DFT results

Zr5InSb2 in I4/mcm, neutral In vacancy, In-rich by r2SCAN+rVV10 → formation energy E_f 2.94 eV